When FeTiF$_6$ (iron titanium fluoride) (space group P$\bar{1}$) is calculated with HSE (remark: not the ground state; doubtful), the theoretical band gap E$_g$ is 1.54 eV.
When intermetallic Ti$_3$Ir$_2$CoAl$_3$ (space group P$\bar{6}$2m) is calculated with r²SCAN (remark: without LO-TO splitting), the highest Γ-point phonon frequency is 390 cm-1.